Computed values

Compound; Case; Functional; Remark; Result
amorphous InGaZnO4; "O atom (bonded to 1 In and 2 Zn; 3.19 Å from the defect) at an O vacancy (charge +2; the missing O was bonded to 2 In and 2 Zn; nearest metals Zn at 2.2 Å, In at 2.4 Å, In at 2.4 Å, Ga at 3.0 Å and Zn at 3.5 Å)"; DFT-r2SCAN; "such values missed their lab check; a learned potential made the glass; includes a lasting rearrangement of the glass"; "C_Q(¹⁷O) 5.96 MHz; electric field gradient asymmetry parameter 0.61"
amorphous indium gallium zinc oxide with an atomic ratio of In:Ga:Zn = 1:3:2; "O atom (bonded to 2 Ga and 2 Zn; 3.12 Å from the defect) at an O vacancy holding one H (charge +1; as H on metal; the missing O was bonded to 1 In and 3 Ga; nearest metals Ga at 1.6 Å, Ga at 2.3 Å, In at 2.4 Å, Ga at 2.5 Å and Ga at 3.1 Å)"; HSE06 on r2SCAN geometries; "such values missed their lab check; a learned potential made the glass"; C_Q(¹⁷O) 3.98 MHz
amorphous indium gallium zinc oxide with an atomic ratio of In:Ga:Zn = 2:1:1; "O atom (neighbours Zn at 1.82 Å (which has 3 O), In at 2.11 Å (6 O), In at 2.21 Å (5 O), In at 2.36 Å (5 O); 2.58 Å from the defect) at an O vacancy holding two H (charge 0; as two H on metals; the missing O was bonded to 3 In and 1 Zn; nearest metals In at 2.0 Å, In at 2.2 Å, In at 2.3 Å, Zn at 3.1 Å and Ga at 3.6 Å)"; DFT-r2SCAN; "such values missed their lab check; a learned potential made the glass; the sign means little, as η is near 1"; "C_Q(¹⁷O) 1.51 MHz; electric field gradient asymmetry parameter 0.88"
amorphous In-Ga-Zn oxide (In:Ga:Zn = 2:1:3); "O atom (bonded to 1 In, 1 Ga and 1 Zn; 3.29 Å from the defect) at interstitial H (charge -1; as a hydroxyl; nearest metals Ga at 2.4 Å, Zn at 2.5 Å, Zn at 2.5 Å, In at 2.5 Å and Zn at 2.6 Å)"; LAK on r2SCAN geometries; "such values missed their lab check; a learned potential made the glass; it may ionize in a larger cell; metals trap two of the electrons, and in HSE06 such forms are almost never as stable as charge +1; includes a lasting rearrangement of the glass"; C_Q(¹⁷O) 3.92 MHz
amorphous indium gallium zinc oxide with an atomic ratio of In:Ga:Zn = 2:2:1; "O atom (bonded to 3 In and 1 Ga; 3.89 Å from the defect) at interstitial H (charge -1; as a hydroxyl; nearest metals Ga at 2.7 Å, In at 2.7 Å, In at 2.8 Å, In at 2.9 Å and In at 3.1 Å)"; HSE06 on r2SCAN geometries; "such values missed their lab check; a learned potential made the glass; metals trap two of the electrons, and in HSE06 such forms are almost never as stable as charge +1"; C_Q(¹⁷O) -2.90 MHz
amorphous indium zinc oxide with an atomic In:Zn ratio of 5:1; "O atom (bonded to 2 In and 1 Zn; to 3 In and 1 Zn without the defect; 3.85 Å from the defect) at an O vacancy holding two H (charge 0; as two H on metals; the missing O was bonded to 4 In and 1 Zn; nearest metals Zn at 1.7 Å, In at 2.4 Å, In at 2.6 Å, In at 2.7 Å and In at 2.7 Å)"; HSE06 on r2SCAN geometries; "such values missed their lab check; a learned potential made the glass"; C_Q(¹⁷O) 4.66 MHz
amorphous Ga2O3; "O atom (bonded to 3 Ga; 1.92 Å from the defect) at an O vacancy (charge +2; the missing O was bonded to 4 Ga; nearest metals Ga at 2.1 Å, Ga at 2.2 Å, Ga at 2.3 Å, Ga at 2.4 Å and Ga at 3.3 Å)"; DFT-r2SCAN; "such values missed their lab check; a learned potential made the glass"; "C_Q(¹⁷O) 3.96 MHz; electric field gradient asymmetry parameter 0.74"
amorphous indium zinc oxide with an atomic In:Zn ratio of 1:1; "O atom (bonded to 2 In and 2 Zn; 2.47 Å from the defect) (the higher in coupling of 2 such) at interstitial H (charge -1; as H on metal; nearest metals Zn at 1.7 Å, Zn at 1.8 Å, In at 2.8 Å, Zn at 2.9 Å and Zn at 3.1 Å)"; LAK on r2SCAN geometries; "such values missed their lab check; a learned potential made the glass; usually not the lowest form at this charge"; C_Q(¹⁷O) 3.45 MHz